{"compound": "EuCuOSe", "space_group": "P4/nmm", "method": "r²SCAN", "theoretical VBM–CBM gap [eV]": 0.00}
{"compound": "FePt₃Ni₄(010) surface", "space_group": "Immm", "system": "slab thickness = 7.5 Å", "method": "r²SCAN", "theoretical VBM–CBM gap [eV]": 0.00}
{"compound": "MnBiS2Br", "space_group": "C2/m", "system": "(100) surface, 12.5 Å film", "method": "HSE", "remark": "not the ground state", "theoretical VBM–CBM gap [eV]": 1.31}
{"compound": "Ti₂Cu₃Si", "space_group": "P6₃/mmc", "method": "HSE", "theoretical VBM–CBM gap [eV]": 0.00}
{"compound": "trirutile zinc tantalate(001) surface", "system": "slab thickness = 9.2 Å", "method": "GGA-PBEsol", "theoretical VBM–CBM gap [eV]": 2.89, "experiment": "bulk ZnTa2O6 (Pbcn): band gap 4.36 eV"}
{"compound": "HfZr2Tl6Ga3", "space_group": "Fmmm", "method": "HSE12s", "theoretical VBM–CBM gap [eV]": 0.00}
{"compound": "La3ScZn4", "space_group": "P4/mmm", "system": "(110) surface, 12.3 Å film", "method": "HSE03", "theoretical VBM–CBM gap [eV]": 0.00}
{"compound": "V₂ZnN(101̄0) surface", "space_group": "P6₃/mmc", "system": "slab thickness = 12.4 Å", "method": "HSE", "theoretical VBM–CBM gap [eV]": 0.00}